DFT results

BEEF-vdW gives MgCd2AsClI2 [Pm] an electron effective mass of 0.22 m_0.
mTASK predicts that YCuSnS3 [P21/m] has an electron effective mass of 0.53 m_0.